compound; space group; method; E_form [eV/atom]
Cs6AgAuSe2; P-6m2; HSE; -0.60